Compound & Space group & System & Method & Result \\
\hline
MnPd$_{7}$(041) & Cmmm & terminated by MnPd$_{7}$ over MnPd$_{7}$ & r2SCAN & mean in-plane tensile surface stress 2.0 N/m \\
FO$_{3}$SeY(001) & P2$_{1}$/m & terminated by O over Se & r2SCAN & surface energy σ 0.7 J m⁻² \\
tungstenite (S$_{2}$W) & P6$_{3}$/mmc & hydrogen interstitial (H$_\text{i}$) & HSE06 & charge-state transition level (+/0) referenced to the VBM 1.14 eV; charge-state transition level (+/0) under the CBM 0.52 eV \\
Ag$_{2}$GeS$_{3}$ & Cmc2$_{1}$ & silver vacancy (V$_\text{Ag}$) & HSE06 & charge-state transition level (0/-) referenced to the VBM 0.12 eV; charge-state transition level (0/-) under the CBM 1.52 eV \\